First-principles data

Q: What does HSE06+D3(BJ) give for a free-standing 2D crystal of Hf₂Zr₂S₅Te₃ in Pm (1-layer-thick film) (remark: doubtful: the gap is so narrow that the bands may be crossed or inverted)?
A: The computed smallest direct gap is 0.073 eV.

Q: What does r2SCAN+D3(BJ) give for a free-standing 2D crystal of berndtite (stannic sulfide) in P3̄m1 (5 monolayers)?
A: The hole mass (harmonic mean over directions) is 2.679 m_e.